DFT results

When interstitial Mn in beta-Si3N4 [P63/m] is calculated with r²SCAN, the Mn–N nearest-neighbour bond length for charge +2 is 2.41 Å, the Mn–N nearest-neighbour bond length for charge +1 is 2.45 Å, the Mn–Si nearest-neighbour bond length for charge -2 is 2.35 Å, the Mn–Si nearest-neighbour bond length for charge -3 is 2.35 Å and the Mn–Si nearest-neighbour bond length for charge -4 is 2.13 Å.